Formula	System	Theory	Remark	Activation energy for defect diffusion (charge +1, 100–400 °C) [eV]	Base-10 logarithm of the diffusivity prefactor D$_0$ in cm²/s in the +1 charge state, 100–400 °C
interstitial hydrogen in amorphous indium tin oxide (In:Sn = 5:1)	model 1 (155 atoms/cell)	HSE06 + transition-state theory with r2SCAN prefactors	a learned potential made the glass; the activation energy is too high, to judge by measurements on In-Ga-Zn oxides	1.26	-2.2
H_i defect in amorphous In-Ga-Zn oxide, cation ratio In:Ga:Zn = 1:1:2	model 1 (162 atoms/cell)	HISS + transition-state theory with r2SCAN prefactors	a learned potential made the glass; the activation energy is too high, to judge by measurements	1.46	0.2
interstitial hydrogen in amorphous indium tungsten oxide (In:W = 5:1)	model 2 (165 atoms/cell)	HISS + transition-state theory with r2SCAN prefactors	a learned potential made the glass; the activation energy is too high, to judge by measurements on In-Ga-Zn oxides	1.64	-1.2
interstitial H in amorphous Sn-Zn oxide (Sn:Zn = 1:1)	155-atom sample no. 3	HSE06 (relaxed in HSE06) + transition-state theory with r2SCAN prefactors	a learned potential made the glass; the activation energy is too high, to judge by measurements on In-Ga-Zn oxides	1.02	-2.3